First-principles data

According to PBEsol+DMFT, Ti2Cd in C2/m, #12 has a theoretical E_gap of 0.00 eV.
According to r²SCAN, a neutral V_Ni center in Ti4MoNi in P4/mmm, #123 (supercell of 24 atoms) has a density of states within about 0.4 eV of the Fermi energy of 1.423 states/eV per atom.
According to r²SCAN+D3(BJ), a neutral Ge_i center in Sr3Cu2Ge3 in Cmcm, #63 (32-atom host supercell, chemical potentials taken from the elemental phases) has a formation energy E_f of 0.15 eV.
At the HSE level, a neutral P_i center in Ga3P2As in Pmn21, #31 (24-atom host supercell, chemical potentials taken from the elemental phases) (remark: doubtful: it includes the strain energy of another functional's geometry) shows a formation energy E_f of 3.82 eV.
According to HSE, Ag2CdSnS2Se2 in P1, #1 has an E_f of -0.41 eV per atom.
According to GGA-PBEsol, Zr2N2Te in P-3m1 has a cell volume per atom of 16.4 Å^3/atom.
According to GGA-PBEsol, Ba2ZnNAs(0 1 0) in P21/m, #11 (d_slab = 4.1 Å) has a γ_surf of 0.55 J m-2.
According to optB88-vdW, Mo-site vanadium in MoCuAl4 in P4/mmm, #123 (substituted fraction x = 1/4) (remark: doubtful) has a total magnetization of the cell of 0.857 μ_B.
According to r²SCAN, Sr2Cu3S2O3 in Imm2, #44 (remark: doubtful: the cell and its end members may not have kept one structure) has an enthalpy of mixing ΔH_mix from the Immm end members Sr2Cu3O5 and Sr2Cu3S5 of 150.9 meV/atom.
At the HISS level, a 2D sheet of Re2SSeTe2 in P-1, #2 (2 monolayers) shows a theoretical E_gap of 1.62 eV.
At the r²SCAN level, a (001) slab of ScPdGa (around 8 Å in thickness) shows a work function φ of 4.35 eV.
According to WC, PdNi3GeSi3 in R3, #146 (remark: doubtful: the average over energy may be far from the value at the Fermi level itself, and can even change the other way) has a density of states within about 0.4 eV of the Fermi energy of 0.401 states/eV per atom.
According to GGA-PBEsol, Nb2B3(0 0 1) in Cmcm, #63 (d_slab = 7.8 Å) has a γ_surf of 3.41 J m-2.
At the MACE-MPA-0 (machine-learned potential) level, Hf2ZrCu5 in I4/mmm, #139 shows a highest zone-center phonon frequency of the computed cell of 173.8 cm^-1 and an enthalpy of mixing ΔH_mix from the P4/mmm end members Zr3Cu5 and Hf3Cu5 of -0.990 meV/atom.
At the r²SCAN+D3(BJ)-ATM level, Mg3Sc4Rh in P4/mmm, #123 (remark: doubtful) shows a magnetic moment per atom of 0.13 μ_B/atom.
At the r²SCAN level, Nb4CoAg2 in Cmmm, #65 shows an average distance between Ag and its 12 nearest neighbours of 2.806 Å.
At the PET-OMat-S (machine-learned potential) level, Hf3GaC in Cmcm shows a bulk modulus B0 of 146 GPa.
According to SCAN+rVV10, Ta2CrCo in P4/mmm, #123 has a density of states within about 0.4 eV of the Fermi energy of 0.813 states/eV per atom.
According to OFR2, a P_O center (site 10 of 10) in BaTa6O16 in Amm2, #38 (x_P = 6.25%) has a total magnetization of the cell of 1 μ_B and a maximum local spin moment of 0.348 μ_B.
According to GGA-PBEsol, Cd substituting for Zn in a sheet of ZnMoO4 (1 in 6) (remark: doubtful) has an electron affinity of 4.52 eV.
At the HSE level, Ag2In(1 0 0) in Pnma, #62 (d_slab = 11.9 Å) (remark: doubtful: it includes the strain energy of another functional's geometry) shows a γ_surf of 0.79 J m-2.
At the r²SCAN level, a neutral V_Zn center in Ta4Ru5Zn in P4/mmm, #123 (40-atom host supercell, chemical potentials taken from the elemental phases) shows a formation energy E_f of 1.87 eV.
According to optB88-vdW, a neutral Sc_In center (site 2 of 2) in YScIn2N4 in C2/m, #12 (32-atom host supercell, chemical potentials taken from the elemental phases) (remark: doubtful: it includes the strain energy of another functional's geometry) has a formation energy E_f of -4.44 eV.
At the MACE-MPA-0+D3(BJ) (machine-learned potential) level, SrGaTaO5(0 1 0) in C2/c, #15 (d_slab = 9.2 Å) shows a γ_surf of 2.27 J m-2.
According to HISS+SOC, VWTaC3 in P3m1, #156 has a density of states within about 0.2 eV of the Fermi energy of 0.383 states/eV per atom.
According to GGA-PBEsol, MgZr2In in I4/mmm, #139 (remark: without LO-TO splitting) has an ω_max(Γ) of 279 cm^-1.
At the PET-OMAD-S (machine-learned potential) level, SnGePb5Si in P222, #16 shows a cell volume per atom of 35.1 Å^3/atom.
At the HSE level, MgZr2Mo(1 1 0) in P4/mmm, #123 (d_slab = 7.2 Å) shows a work function φ of 4.07 eV.
According to r²SCAN, Sc2PBi(11-20) in P63/mmc, #194 (d_slab = 5.7 Å) has a VBM depth below vacuum of 4.29 eV.
According to GGA-PBEsol, Mg2AgInSe4(0 1 0) in Cm, #8 (d_slab = 8.5 Å) has a VBM depth below vacuum of 5.60 eV.
At the HSEsol level, EuRh2Ge2 in I4/mmm, #139 shows a density of states within about 0.2 eV of the Fermi energy of 0.265 states/eV per atom, a spin polarisation near the Fermi level of 16.91 % and a maximum local spin moment of 6.928 μ_B.
According to r²SCAN+rVV10, Zr2Ga(10-10) in P63/mmc, #194 (d_slab = 12.5 Å) has a density of states within about 0.2 eV of the Fermi energy of 1.144 states/eV per atom.